compound, space group, theory, shear modulus [GPa], Young modulus [GPa], measured
Zn3MoO6, P-421m, r2SCAN+rVV10, 54, 142, -
KGeTaO5, Pna21, r2SCAN, 47, 115, -
RbLiHfS3, #63, r2SCAN, 28, 67, -
Hf26Nb2Mo4C19N13, #47, r2SCAN, 190, 460, -
LiBaAgSnS4, #82, r2SCAN, 18, 47, -
PtZnGa, #62, r2SCAN+rVV10, 53, 141, -
La2PtN2, #139, r2SCAN+rVV10, 59, 153, -
PbTiO3, #148, r2SCAN, 22, 54, PbTiO3 (P4mm): Young's modulus = 81 GPa (298 K)
LiIn3As2Te2, #115, r2SCAN+rVV10, 17, 46, -
Ta6NbVP8, #35, r2SCAN, 124, 310, -
Ba2VI6, #14, r2SCAN+U+rVV10, 10, 25, -
Fe13O20, #14, r2SCAN+U, 89, 233, -
Zn4Se3Cl2, I-4m2, r2SCAN+rVV10, 19, 49, -
Mg4InGa7Te16, #1, r2SCAN, 17, 42, -
RaBaWO5, #62, r2SCAN, 45, 115, -
La3Bi5O12, I-43m, r2SCAN+U, 35, 87, -